First-principles data

Calculations on GeSi5 in C222 (+1.5% biaxial strain in the (001) plane) with MACE-MPA-0 (machine-learned potential) yield a strain-induced change in total energy of 3.564 meV/atom and an average in-plane stress (tensile positive) of 1.819 GPa.
Calculations on CoIr$_{3}$ intermetallic in Pm$\bar{3}$m ((001) in-plane biaxial strain of -1.2%) with PET-OMAD-S (machine-learned potential) yield a strain-induced change in total energy of 8.123 meV/atom and an average in-plane stress (tensile positive) of -8.402 GPa.
Calculations on SrNb2O6 in P-31m (-2.4% biaxial strain in the (0001) plane, other dimensions held) with DFT (r2SCAN) (remark: doubtful: two programs disagree under PBEsol) yield a strain-induced change in total energy of 21.18 meV/atom.
Calculations on the actinium cadmium bismuth oxide AcCd$_{2}$BiO$_{6}$ in R3 ((0001) in-plane biaxial strain of -1.2%) with DFT (PBEsol) yield a strain-induced change in total energy of 2.957 meV/atom and an average in-plane stress (tensile positive) of -2.485 GPa.
Calculations on the cobalt nickel indium antimonide CoNiInSb in Pmma (+3% biaxial strain in (100), no Poisson relaxation) with MACE-MPA-0 (machine-learned potential) yield a strain-induced change in total energy of 20.58 meV/atom and an average in-plane stress (tensile positive) of 5.794 GPa.
Calculations on Sr$_{2}$SiGeH$_{12}$ in R$\bar{3}$m (+2.4% biaxial strain in (0001), no Poisson relaxation) with DFT (PBEsol) yield a strain-induced change in total energy of 2.900 meV/atom and an average in-plane stress (tensile positive) of 2.128 GPa.
With DFT (r2SCAN), we obtain for Zr3Co3Zn2Hg in Amm2 (-1.5% biaxial strain in the (001) plane) (remark: doubtful) a strain-induced change in total energy of 4.273 meV/atom and an average in-plane stress (tensile positive) of -2.888 GPa.
With PET-OMAD-S (machine-learned potential), we obtain for Mg2V2O7 in P-1 (+3% biaxial strain in the (001) plane, other dimensions held) a strain-induced change in total energy of 13.52 meV/atom and an average in-plane stress (tensile positive) of 5.451 GPa.
Calculations on IrCu4Ag in P3m1 (+3% uniaxial strain along [11-20], other dimensions held) with DFT (r2SCAN) yield a strain-induced change in total energy of 8.654 meV/atom and a σ$_{uniaxial}$ (tensile > 0) of 6.837 GPa.
Calculations on η2-AlCu in C2/m (+2.25% biaxial strain in the (001) plane, other dimensions held) with PET-OMat-S (machine-learned potential) yield a strain-induced change in total energy of 10.72 meV/atom and an average in-plane stress (tensile positive) of 5.138 GPa.
Calculations on ε-iron carbide ((0001) in-plane biaxial strain of -1.5%) with PET-OMat-S (machine-learned potential) yield a strain-induced change in total energy of 4.213 meV/atom and an average in-plane stress (tensile positive) of -4.519 GPa.
With MACE-MPA-0 (machine-learned potential), we obtain for In2Al3AsP4 in R3m (+0.8% biaxial strain in the (0001) plane) a strain-induced change in total energy of 1.517 meV/atom and an average in-plane stress (tensile positive) of 1.286 GPa.